DFT results

## the aqueous equilibrium [Zn(NH3)2(H2O)4]²⁺ + NH3 ⇌ [Zn(NH3)3(H2O)3]²⁺ + H2O
ωB97M-V/SMD//B3LYP-D4 with no outer waters results
remark: this method missed its lab check; the method's mean absolute error on like measurements is 8.1 log units
log K for binding at 25 °C: 4.3
standard Gibbs free energy of reaction at 25 °C: -24.3 kJ/mol

## zircon-type HfSiO4, defect pair of O-site F and a Si antisite on the Hf site, charge state -1, C1 symmetry
RPBE at r2SCAN's lattice results
d(F–Si) at the defect: 1.626 Å

## 5-atom Ru cluster on α-cristobalite SiO2(101) at 4.9 F nm⁻²
r2SCAN+rVV10 results
remark: this method missed its lab check; reactions weren't searched for, so a lower one may exist
relative energy of the surface-bond-cleaving geometry versus the lowest-lying intact geometry: -0.62 eV

## gaseous ScF, name: scandium monofluoride
CCSD(T)//ωB97X-D3(BJ) results
remark: not checked against measurements; not a one-electron transition, so may not be a spectrum's first strong band
vertical ionization potential: 6.77 eV

## Ruddlesden-Popper Sr4Ti3O10 with 1 La_Sr + 1 Al_Ti in a supercell of 2 formula units, lowest arrangement found, stress-free, space group C2, the ideal Ruddlesden-Popper cell's axes a ≤ b
DFT-LDA results
remark: not checked against measurements; includes local shifts around the defects
average Ti polar off-centering along a: 0.000 Å
average polar displacement of Ti along b: 0.000 Å
mean polar displacement Δ_Ti along c: 0.005 Å

## Co(0001) (clean surface), reaction Hf(NMe2)4 → C8H23HfN4* + H* (by C-H scission; Hf(NMe2)4 = tetrakis(dimethylamido)hafnium) at a full inhibitor layer of ethanol (bound by EtOH → C2H5O* + ½ H2; 5.4 per nm²), 1.47 nm² supercell, gas pressure 10 Pa
transition-state theory on optB88-vdW//r2SCAN+rVV10 results
remark: not checked against measurements; an unconfirmed saddle; the inhibitors move aside, over an unknown barrier; with estimated vibrations
activation energy for reaction out of the adsorbed state from the Arrhenius equation at 250 °C: 1.82 eV
decadic logarithm of the rate coefficient in s⁻¹ for reaction out of the adsorbed state at 250 °C: -7.6
log10 of the reverse rate constant in s⁻¹ at 250 °C: 10.7
log10 of the reaction probability per surface collision at 250 °C: -19.5

## interstitial H atom in a stack of orthorhombic Hf0.5Zr0.5O2 sandwiched between W(001) electrodes, at a depth of 3.0 Å into the electrode from interface 1, 7.5×10¹³ cm⁻²
DFT (PBEsol) results
remark: one site in one model; not checked against measurements
formation energy with the electron reservoir at the electrode Fermi level and H2 molecules as the atomic reservoir: 0.40 eV

## amorphous GaZnO_x (Ga/Zn = 1/2), O atom (bonded to 4 Zn; 3.01 Å from the defect) at an O vacancy holding one H (charge -1; as H on metal; the missing O was bonded to 4 Zn; nearest metals Zn at 1.6 Å, Zn at 1.8 Å, Zn at 1.9 Å, Zn at 2.1 Å and Zn at 2.9 Å)
HSE06 on r2SCAN geometries results
remark: such values missed their lab check; a learned potential made the glass; it may ionize in a larger cell; metals trap two of the electrons, and in HSE06 such forms are almost never as stable as charge +1
¹⁷O C_Q: -2.57 MHz